Q: What does r2SCAN+rVV10 give for Ag2Cs2F9 (C2/m, #12) (remark: the magnetic order is undecided)?
A: The magnetization M is 0.08 μB/atom.

Task: estimate the r2SCAN+U result for Mo2NaO4 (P-1, #2).
Answer: ρ_calc 4.87 g/cm^3 and energy relative to competing phases 93 meV atom⁻¹